r2SCAN+rVV10 with HSE06 band edges predicts that a Mo2GaC(10-10) contact to ScAl3C3(0001) (remark: this method failed a lab check: a barrier's change between two metals on one substrate) has an n-type Schottky barrier height of 0.81 eV and a p-type Schottky barrier height of -0.08 eV.
r2SCAN+rVV10 gives P63/mmc Ti2AlN(0001) on Pnma La2TiO5(001) a minimum interfacial distance of 2.02 angstrom and an interface dipole potential step ΔV of 3.00 eV.
r2SCAN+rVV10 predicts that a film of Cd(0001) on V2C(110) (ζ-Fe2N type) has a work of separation of 2.43 J m⁻², a W_adh (upper limit 2 × metal surface energy) of 0.92 J m⁻², a Young contact angle θ_Y of 0 degrees and a vertical distance across the interface of 1.83 angstrom.
r²SCAN gives TaNi3 on a diamond(100) substrate an interfacial energy of 3.51 J m⁻².
r2SCAN+rVV10 with HSE06 band edges predicts that a PdCu3(100) contact to Cu2ZnGeSe4(001) (remark: this method failed a lab check: a barrier's change between two metals on one substrate) has an n-type Schottky barrier height of 0.00 eV and a p-type Schottky barrier height of 0.79 eV.
r2SCAN+rVV10 gives Ga4GeO8(20-1) covered by Pt2Si(100) (remark: this method failed a lab check: work of separation) a work of separation of 0.52 J m⁻².
r2SCAN+rVV10 with HSE06 band edges predicts that ZnSnSb2(110) on top of InAs(110) (remark: not checked against measurements) has a VBO (film − the substrate) of 0.59 eV and a CBO (film − the substrate) of 0.66 eV.
r2SCAN+rVV10 predicts that bilayer Cu2As4S3Cl2 has a work of separation of 0.386 J m⁻², an interlayer shear force constant per unit area of 19.2 GPa/nm and a vertical distance between the layers' facing surface atoms of 1.089 angstrom.
r2SCAN+rVV10 with HSE06 band edges predicts that Pnma CaZrO3(100) on Pm-3m Na3OCl(110) has a VBO (film − the substrate) of -1.43 eV and a CBO (film − the substrate) of 0.54 eV.
r2SCAN+rVV10 predicts that a film of NiAl(110) on Cu2O(111) (cuprite type) has a vertical distance across the interface of 1.62 angstrom.
r2SCAN+rVV10 predicts that Pnma LaLuO3(100) on Im-3m Fe(110) (remark: an idealized interface; this method failed its lab check) has a frozen-ion inverse interfacial capacitance of -1.1 m²/F and a clamped-ion equivalent oxide thickness change ΔEOT of -0.4 angstrom.
r²SCAN predicts that amorphous SiO2/largely crystalline HfO2 with an oxide layer of 75% Lu and 25% La (remark: a learned potential made the glass) has a threshold voltage shift ΔV_th of -0.294 V, a Δt (thickness added to the stack) of 2.599 angstrom and a formation energy per cation from the crystalline oxide of -0.017 eV.